DFT results

A sheet of GaCl3 was studied in revPBE, where its IP equals 7.84 eV.
A nanosheet of MoS3 was studied in LDA, where its IP equals 6.68 eV.
Within HSE06, a nanosheet of AsI3 is found to have an IP of 6.83 eV.
A sheet of BN (+0.75% biaxial strain in its plane) was studied in r²SCAN, where its IP equals 6.07 eV.
Within GGA-PBE, a nanosheet of SnBiSbTe4 is found to have an IP of 5.06 eV.
A sheet of WTe2 was studied in HSEsol, where its IP equals 5.09 eV.
A nanosheet of In4TeSeS2 was studied in WC (remark: doubtful), where its IP equals 5.54 eV.
Within HSE06, a nanosheet of HgZnCl4 is found to have an IP of 8.40 eV.
A nanosheet of In2Ga2SSe3 (+0.75% biaxial strain in its plane) was studied in GGA-PBE (remark: doubtful), where its IP equals 5.92 eV.
A nanosheet of NiClI was studied in LDA+U (remark: doubtful), where its IP equals 6.21 eV.
A nanosheet of SnSSe was studied in MS2 (remark: doubtful), where its IP equals 6.28 eV.
A sheet of Bi3SbSe6 was studied in LDA, where its IP equals 5.90 eV.
A nanosheet of BiSbSe3 was studied in HSE06 (remark: doubtful), where its IP equals 5.95 eV.
Within LDA, a nanosheet of Pt2SSe3 (-2% biaxial strain in its plane) (remark: doubtful) is found to have an IP of 5.53 eV.
A sheet of InBiNb2S4Se4 was studied in PW91, where its IP equals 5.75 eV.
A nanosheet of InGaSe3 (-1% uniaxial strain in its plane, at right angles to a shortest lattice vector) was studied in GGA-PBE (remark: doubtful), where its IP equals 6.16 eV.
Within r²SCAN, a nanosheet of TiSnS4 (on the lattice of ZrSnS4) is found to have an IP of 6.93 eV.
Within GGA-PBE, a nanosheet of PbSe is found to have an IP of 4.51 eV.
A nanosheet of ScSnSbS4 was studied in WC (remark: doubtful), where its IP equals 5.35 eV.
A nanosheet of PbO was studied in LDA, where its IP equals 5.01 eV.
A sheet of AlS was studied in optB88-vdW, where its IP equals 6.28 eV.
A nanosheet of SnZnPCl was studied in GGA-PBEsol (remark: doubtful), where its IP equals 4.83 eV.
Within GGA-PBEsol, a nanosheet of Pb2SSe (remark: doubtful) is found to have an IP of 4.32 eV.
A nanosheet of In3AlGa2Se6 (+4.8% biaxial strain in its plane) was studied in GGA-PBEsol (remark: doubtful), where its IP equals 5.85 eV.
A nanosheet of Al5Ga3Te4Se4 (-0.8% biaxial strain in its plane) was studied in HSE06@PBE (remark: doubtful), where its IP equals 5.34 eV.
Within LDA, a sheet of Al2SeS is found to have an IP of 6.10 eV.
Within rSCAN, a nanosheet of MoSe2 is found to have an IP of 5.62 eV.
Within TPSS, a sheet of In2S3 (on the lattice of Sb2S3) is found to have an IP of 5.96 eV.
A nanosheet of AlB3N2P2 (+3% biaxial strain in its plane) was studied in HSE06 (remark: doubtful), where its IP equals 6.29 eV.
A nanosheet of SbGaSe2Te was studied in MS2 (remark: doubtful), where its IP equals 4.44 eV.
A nanosheet of WMo3SSe7 was studied in HSE06@PBE (remark: doubtful), where its IP equals 5.58 eV.
A nanosheet of InGaTe2 was studied in PW91, where its IP equals 5.40 eV.